Simulation summary

## Cs4H3Br [Pmmm], neutral V_{Br} defect, 32-atom cell, from the pure elements
MACE-MPA-0 (machine-learned potential) results
defect formation energy: 4.04 eV